First-principles data

crystal & symmetry & case & method & result \\
\hline
AlIrNbLi & P4$_2$22, no. 93 & - & SevenNet-0 (machine-learned potential) & E$_f$ -0.36 eV atom⁻¹ \\
ZnBa$_2$SeO$_6$ & Fm-3m, no. 225 & +1.2% [001] uniaxial strain & SevenNet-0 (machine-learned potential) & volume 13.3 Å³/atom \\